{"compound": "AgBr6Cs2Y", "space_group": "No. 225", "method": "PBE+SOC", "volume [Å³ per atom]": 37}